Simulation summary

1. (111) facet of CaF2, surface area of 1.52 nm² per cell: HSE06-D3(BJ)//r2SCAN+rVV10 highest occupied level of the slab (relative to vacuum) -9.56 eV, lowest unoccupied level of the slab (relative to vacuum) -0.93 eV
2. gaseous PtOF2⁻, anion of: difluorooxoplatinum: ωB97M-V//ωB97X-D3(BJ) ground-state spin multiplicity 2